DFT (LDA) run on Ag3InTiSe4 in P-43m finished: calculated electronic band gap = 1.2 eV
PET-MAD-S 1.6 (machine-learned potential) run on Fr2Ag4Cu2Te3S in Cm (remark: doubtful: it relaxed to a cell whose proportions differ from the given one's by over 8%) finished: θ_D from elastic constants = 88.08 K
DFT-PBEsol run on VMo2TaS8 in Pmm2, neutral sulfur vacancy (next to 2 Mo and 1 V), 24-atom cell, from the pure elements (remark: doubtful: it includes the strain energy of another functional's geometry) finished: formation enthalpy = 3.1 eV
DFT-r2SCAN run on LaRh4Sn6 in I-42m, substitutional lead on the tin site (site 1 of 2), 1 in 18 finished: density of states N(E) averaged over approximately E_F ± 0.4 eV = 0.408 states/eV per atom
AM05 run on ordered Ga0.5Al0.5As0.5Sb0.5 in P3m1, neutral gallium-on-antimony antisite (next to 4 Ga), 36-atom cell finished: calculated energy gap between occupied and unoccupied states = 0.000 eV
r2SCAN+rVV10 run on MoTe2 in P63mc, two-dimensional structure, 3 layers (remark: doubtful) finished: IP = 5.0 eV; vs observed: MoTe2 (P63/mmc): ionisation energy 4.9 eV ((0001) face, photoemission)
DFT-PBEsol run on Pb3SnS4 in Pmn21, neutral Pb vacancy (site 1 of 2), 32-atom cell finished: calculated energy gap between occupied and unoccupied states = 0.000 eV
optB88-vdW run on Cu6GaGe in Pmm2 (remark: doubtful: it includes the strain energy of another functional's geometry) finished: Cu3Ge–Cu3Ga mixing energy (Pmmn endmembers as reference) = 2.569 meV/atom
DFT-HSE06 run on Ga2Te5 in I4/m, substitutional nickel on the gallium site, 1 in 8 finished: substitutional energy = 1.5 eV
DFT-HSE06 run on ordered CdS0.75Se0.25 in C2/m, (010) surface plane, 7.7 Å film finished: conduction band minimum below the vacuum level = 4.6 eV
DFT-r2SCAN run on RuPdGa2, (110)-oriented film, about 9 Å thick, with Sn for the outermost Ga finished: density of states N(E) averaged over approximately E_F ± 0.2 eV = 0.404 states/eV per atom
vdW-DF2 run on ordered PbSnSe0.5Te0.75S0.75 in C2/m (remark: doubtful: it includes the strain energy of another functional's geometry) finished: ΔE_f = -0.4 eV per atom
DFT-HSE06 run on FrPbBi in Imm2 finished: unit-cell parameter a = 7.277 Å, b = 7.482 Å, c lattice constant = 10.43 Å, mass density = 7.477 g/cc, avg. NN distance r_NN = 3.466 Å, minimum nearest-neighbour distance = 3.020 Å
DFT-PBEsol run on ScHfN2 in P4/mmm, (110) surface, 11.2 Å film finished: work function = 2.2 eV
DFT-PBEsol run on Pd7Al3 in C2/m, (110) surface plane, 7.7 Å film finished: calculated electronic band gap = 0.0 eV
DFT-HSE06 run on CaMnSb2 in P4/nmm, (100) surface plane, 4.3 Å film (remark: not the ground state) finished: density of states N(E) averaged over approximately E_F ± 0.2 eV = 0.311 states/eV per atom, largest on-site spin moment = 4.396 μB
r2SCAN+SOC run on Ni9InSb2 in P4/mmm, substitutional tin on the indium site, 1 in 4 finished: density of states N(E) averaged over approximately E_F ± 0.4 eV = 0.640 states/eV per atom
DFT (LDA) run on Ir8In in I4/mmm, substitutional copper on the iridium site (next to 2 In and 10 Ir), 1 in 24 finished: density of states N(E) averaged over approximately E_F ± 0.4 eV = 1.129 states/eV per atom
SevenNet-0 (machine-learned potential) run on Ba2MgF6 in P-3m1 finished: atomic volume = 15 Å3/atom
DFT (LDA) run on ScIrBi in F-43m, (110) surface, 6.8 Å film finished: surface energy per unit area = 1.4 J m⁻²
r2SCAN+SOC run on Pt5Cu in C2/m finished: density of states N(E) averaged over approximately E_F ± 0.2 eV = 1.056 states/eV per atom
r2SCAN+rVV10 run on TaIr in I41/amd, (100) surface plane, 9.7 Å film finished: surface energy per unit area = 3.6 J m⁻²
DFT-PBEsol run on Zr4N3 in R3m, neutral N vacancy (site 3 of 3), 28-atom cell finished: density of states N(E) averaged over approximately E_F ± 0.4 eV = 0.494 states/eV per atom
HSEsol run on Ba2Si3O8 in P21/c, (001) surface plane, 13.9 Å film (remark: doubtful: it includes the strain energy of another functional's geometry) finished: surface energy per unit area = 1.1 J m⁻²